Y6AlTe2 (P-62m) / DFT-r2SCAN / near-Fermi-level density of states (DOS, window half-width ≈ 0.2 eV): 1.389 states/eV per atom
MnSe2O5 (C2/c), (0 0 1) surface, slab thickness = 7.6 Å / DFT (LDA) / valence band maximum below the vacuum level: 5.0 eV
In2Ga2P3As (R3m) / DFT-r2SCAN / cell parameter a: 4.046 Å / lattice parameter c: 79.89 Å
Ni2AuCuSn4 (P-3m1), (10-10) surface, slab thickness = 10.5 Å / DFT-HSE06 / calculated VBM–CBM gap: 0.0 eV
WInO4 (Cmmm), (0 1 0) surface, slab thickness = 10.5 Å / DFT-r2SCAN / calculated VBM–CBM gap: 0.0 eV
In5Ga3Te4Se4 (Cm), neutral gallium antisite on the indium site (site 1 of 5), 48-atom host supercell / DFT (LDA) / calculated largest energy gap near the Fermi level: 0.304 eV / calculated E_gap (HOMO-LUMO): 0.304 eV
Ti4TaGe3 (C2/c), As substituting for Ge (next to 2 Ge and 8 Ti), 1 in 12 / SG4 (remark: doubtful: it includes the strain energy of another functional's geometry) / substitution energy E_sub: -0.3 eV
ScZrP2 (R-3m) / DFT-PBEsol / elastic stiffness coefficient c13: 90.30 GPa / elastic stiffness coefficient c33: 190.2 GPa / elastic stiffness coefficient c44: 104.0 GPa / ν (Hill average): 0.247 / longitudinal acoustic velocity (polycrystalline average): 7.015 km s⁻¹ / transverse elastic wave velocity in the polycrystal: 4.068 km s⁻¹
RuAgO4 (P-1), (010) surface, 4.8 Å film / DFT-PBEsol / electron work function: 5.5 eV
Fe5Ir4 (I4/mmm) / DFT-PBEsol (remark: not the ground state) / near-Fermi-level density of states (DOS, window half-width ≈ 0.4 eV): 1.343 states/eV per atom / degree of spin polarisation around E_F: 1.11 % / G_Hill: 153.1 GPa / E_VRH: 378.5 GPa / elastic stiffness coefficient c11: 477.4 GPa / elastic stiffness coefficient c12: 112.4 GPa
V6RhPt (Pm-3), rhodium-site cobalt, 1 of 4 replaced / DFT-PBEsol / substitution energy E_sub: 0.5 eV
LaPtAs (P63/mmc), neutral Pt-on-As antisite, 36-atom cell, from the pure elements / r2SCAN+rVV10 / formation enthalpy: 1.4 eV
potassium dichloroiodate(I) (R-3m), neutral interstitial iodine, 28-atom host supercell / DFT-HSE06 / maximum displacement of a host atom from its unrelaxed position: 0.734 Å
Ru3GeSi2 (P4/mmm) / DFT-PBEsol / near-Fermi-level density of states (DOS, window half-width ≈ 0.4 eV): 0.168 states/eV per atom
Ba2YPd3Sb4 (C222) / MS-PBEl / near-Fermi-level density of states (DOS, window half-width ≈ 0.4 eV): 0.369 states/eV per atom
GeSi5 (P21/m), (0 1 0) surface, H-terminated 7.7 Å slab / r2SCAN+rVV10 / EA: 3.4 eV
CaIn2Ga2 (I4/mmm), (1 0 0) surface, slab thickness = 4.6 Å / HISS / electron work function: 4.2 eV
Sc2V2Ge2N (I4/mmm), neutral Ge vacancy, 35-atom cell / DFT-PBEsol / near-Fermi-level density of states (DOS, window half-width ≈ 0.4 eV): 0.673 states/eV per atom
tungsten telluride, tellurium-site selenium in a sheet, dopant: Se, 7.14% / HISS+SOC (remark: doubtful) / valence band maximum below the vacuum level: 4.8 eV
Zr3Ti3Ge2Si (P31m), neutral Ge vacancy, 27-atom cell, from the pure elements / r2SCAN+D3(BJ)-ATM / formation enthalpy: 4.5 eV
Co2Pd3 (R-3m) / DFT-PBEsol / near-Fermi-level density of states (DOS, window half-width ≈ 0.4 eV): 1.217 states/eV per atom / degree of spin polarisation around E_F: -40.68 % / largest single-site spin moment (m_max): 1.882 μ_B
Pb2CdSTe2 (P-3m1), (11-20) surface, slab thickness = 13.0 Å / DFT-HSE06 (remark: doubtful: the cells may differ in a second way, such as a distortion that only some of them made, so their differences needn't come from the stated change) / calculated minimum direct band gap: 1.788 eV
La3IrPt (C2/m) / DFT-PBEsol / heat of formation: -0.7 eV atom⁻¹
Ca3SeC3 (P-6m2), (11-20) surface, slab thickness = 10.1 Å / DFT-r2SCAN / surface energy: 0.9 J/m²